Simulation summary

compound & symmetry & system & functional & remark & highest phonon wavenumber at q = 0 (without LO–TO splitting) [cm⁻¹] \\
\hline
spinel CdIn2O4 & Fd-3m & -1.2% biaxial strain in the (111) plane & r²SCAN & without LO-TO splitting & 613 \\